Formula & Space group & Case & Functional & Remark & Result \\
\hline
F$_{6}$HgRbSc & P312 & -2.4% uniaxial strain along [11-20] & r²SCAN & without LO-TO splitting & highest optical phonon frequency at Γ 479 cm-1 \\
RbSe3Br & R3m & - & LAK & doubtful & electron effective mass m* 1.93 m0 \\